Computed values

We ran HISS on GeIrTa (P4/nmm, tetragonal) (remark: doubtful: it includes the strain energy of another functional's geometry) and found that its relative energy E_rel (reference: F4̄3m ordering) is 402.9 meV per atom.
We ran PET-OMat-S (machine-learned potential) on CoGeV (P4/nmm, tetragonal) and found that its relative energy E_rel (reference: F4̄3m ordering) is 313.8 meV per atom.
We ran RPA@r2SCAN on calcium hydride fluoride (CaHF) (P4/nmm, tetragonal) and found that its relative energy E_rel (reference: F4̄3m ordering) is -4.871 meV per atom.
We ran DFT-LDA on NaBaCdSb (P-43m) (remark: doubtful: it includes the strain energy of another functional's geometry) and found that its relative energy E_rel (reference: F4̄3m ordering) is 97.08 meV per atom.
When CoGeTa (P4₂/mmc, tetragonal) is calculated with RPA@r2SCAN, the relative energy E_rel (reference: F4̄3m ordering) is 374.2 meV per atom.
We ran HSE12+SOC on AgSnBi (P-43m) (remark: doubtful: it includes the strain energy of another functional's geometry) and found that its relative energy E_rel (reference: F4̄3m ordering) is 4.016 meV per atom.
We ran DFT-LDA on HfIrSb (P4₂/mmc, tetragonal) (remark: doubtful: it includes the strain energy of another functional's geometry) and found that its relative energy E_rel (reference: F4̄3m ordering) is 364.9 meV per atom.
We ran PET-OMat-S (machine-learned potential) on IrMnRuTi (P4/nmm, tetragonal) and found that its relative energy E_rel (reference: F4̄3m ordering) is 11.60 meV per atom.
When GaInNNi₆ (P4/nmm, tetragonal) is calculated with SCAN+rVV10 (remark: doubtful: it includes the strain energy of another functional's geometry), the relative energy E_rel (reference: F4̄3m ordering) is -19.93 meV per atom.
When CFe₇InN (P4/nmm, tetragonal) is calculated with r²SCAN (remark: doubtful: it includes the strain energy of another functional's geometry), the relative energy E_rel (reference: F4̄3m ordering) is -4.040 meV per atom.
We ran DFT-LDA on AlIrLiNb (P4̄2m, tetragonal) (remark: doubtful: it includes the strain energy of another functional's geometry) and found that its relative energy E_rel (reference: F4̄3m ordering) is 137.2 meV per atom.
We ran GGA-PBEsol on AuCaGaLa (P4̄3m, cubic) (remark: doubtful) and found that its relative energy E_rel (reference: F4̄3m ordering) is 31.17 meV per atom.